Mn2WGa [Fm-3m], (210) surface / DFT (r2SCAN) / E_surf 2.06 J/m2
AlC3NSi3(10-14) surface [R3m, No. 160] / DFT (r2SCAN) (remark: may be polar) / E_surf 3.24 J/m2
Ta3CoB3 [Cmcm], (011) surface / DFT (r2SCAN) / E_surf 3.80 J/m2
Al5Co4Pd6Sc3Zr2(114) surface [I-4m2, No. 119] / DFT (r2SCAN) / E_surf 1.97 J/m2
intermetallic YTh4CoPd14(001) surface [C2/m, No. 12] / DFT (r2SCAN) / E_surf 1.31 J/m2
InSnTe (indium tin telluride) [R-3m, No. 166], (0001) surface / r2SCAN+rVV10 / E_surf 0.12 J/m2
intermetallic TiCrSn4(100) surface [F222, No. 22] / DFT (r2SCAN) / E_surf 0.93 J/m2
Sr3Tc4O12 (strontium technetium oxide) [R-3m, No. 166], (10-14) surface / DFT (r2SCAN) / E_surf 1.18 J/m2
CrGdNiSi4Sm(105) surface [Pmmn, No. 59] / DFT (r2SCAN) / E_surf 1.43 J/m2
intermetallic MnPt2(107) surface [I4/mmm, No. 139] / DFT (r2SCAN) / E_surf 1.78 J/m2
CaZnMnN2 (calcium zinc manganese nitride) [P3m1, No. 156], (11-20) surface / DFT (r2SCAN) / E_surf 1.52 J/m2
fcc HPd(111) surface / DFT (r2SCAN) / E_surf 0.54 J/m2